Simulation summary

## fluorite-type magnesium fluoride
GAM results
bulk elastic modulus: 105 GPa
observed: MgF2 (tetragonal, P42/mnm): bulk modulus = 101.32 GPa

## ScTiFe2C (P4/mmm)
DFT-LDA results
atomic volume: 11.7 A^3/atom

## Fe2CrMn (Fm-3m)
SOGGA11 results
bulk elastic modulus: 173 GPa

## AuAgS4 (P2/c), +2% biaxial strain parallel to (001)
HSE06 hybrid DFT results
unit-cell edge length a: 8.203 Å
b-axis lattice constant: 4.475 Å
unit-cell edge length c: 8.518 Å
density: 5.460 g/cc
⟨d_NN⟩: 2.184 Å
distance from sulfur to the closest atom in its first coordination shell: 2.038 Å

## CeZnIn (P63/mmc), +2.25% biaxial strain parallel to (11-20)
PBEsol+SOC results
density of electronic states g(E) within roughly 0.2 eV on either side of the Fermi level: 2.534 states/eV per atom
largest local spin magnetic moment μ_spin: 0.656 μB
largest orbital moment magnitude on any atom: 0.467 μB

## Mo2WGa3O12 (C2/m)
DFT-LDA results
remark: doubtful: it includes the strain energy of another functional's geometry
E_form: -2.34 eV atom⁻¹

## NaCrHfTe4 (Cm), ferromagnetic (110) sheets with alternating magnetization
HSE06 hybrid DFT results
magnetic moment: 0.00 μ_B/atom

## BaCaSeTe (R3m)
r2SCAN meta-GGA results
average electron effective mass: 0.40 mₑ

## BaCuPO4 (I-4)
DFT (PBEsol) results
E_form: -2.11 eV atom⁻¹

## NaLi3Au4Br8 (R-3m), +2.4% biaxial strain parallel to (0001)
vdW-DF2 results
ΔE vs. the undeformed cell: 2.960 meV/atom
⟨σ_∥⟩ (tension positive): 0.610 GPa

## In2Ga2NSb3 (R-3m)
r2SCAN meta-GGA results
atomic volume: 21.7 A^3/atom

## Mo3CAs (Cmcm), +1% biaxial strain in the (001) plane
MACE-MPA-0 (machine-learned potential) results
atomic volume: 13.3 A^3/atom

## La2InGa (P4/mmm)
HSE06 hybrid DFT results
E_form: -0.63 eV atom⁻¹

## TiRu2Pt (P4/mmm)
DFT (PBEsol) results
calculated band gap E_g: 0.00 eV

## BeCu4S5 (R3m), +1% biaxial strain in the (11-20) plane
TM results
density of electronic states g(E) within roughly 0.2 eV on either side of the Fermi level: 0.656 states/eV per atom

## C16H10HgN4S4 (C2), -1.6% biaxial strain parallel to (001)
HSE06+D3 results
calculated band gap E_g: 3.52 eV